Tl3Cd2I7 (Pbam) / GGA-PBEsol / V/N 37 Å³ per atom
(001)-oriented Nb surface (Cccm, No. 66), 21.6 Å film / HSE (remark: doubtful: it includes the strain energy of another functional's geometry) / γ_surf 2.2 J/m^2; vs experiment: Nb (Im-3m): mean surface energy = 2.1 J/m² (high temperature, near melting point)